DFT results

| Compound | Case | Functional | Remark | Log10 of the net rate per site in s⁻¹, ignoring competing reactions (150 °C) | Log10 of the net rate per site in s⁻¹, ignoring competing reactions (250 °C) | Log10 of the net rate per site in s⁻¹, ignoring competing reactions (350 °C) |
|---|---|---|---|---|---|---|
| OH-terminated amorphous SiO2 (4.1 OH nm⁻²) | reaction [C4H9O3P]H* + Ru(EtCp)(dmpd) → [C4H9O3P]Ru(EtCp)* + Hdmpd (Ru(EtCp)(dmpd) = (2,4-dimethylpentadienyl)(ethylcyclopentadienyl)ruthenium) at a full inhibitor layer of butylphosphonic acid (bound by BuPO3H2 + OH* → PC4H10O3* + H2O; 3.4 per nm²), less one molecule per cell,, A = 1.45 nm², P = 10 Pa | transition-state theory on HSE06-D3(BJ)//r2SCAN+rVV10 | not checked against measurements; from a constrained structure, not a true saddle; one patch of a glass that a learned potential made; the slab has a lower form; with estimated vibrations | -3.9 | -3.4 | -3.1 |